Crystal, Symmetry, System, Functional, Lowest optical-branch frequency at the BZ center (negative for an imaginary mode) [1/cm]
Bi2CaMg2, P-3m1, -0.5% biaxial strain parallel to (0001), PET-OMAD-S (machine-learned potential), 58.87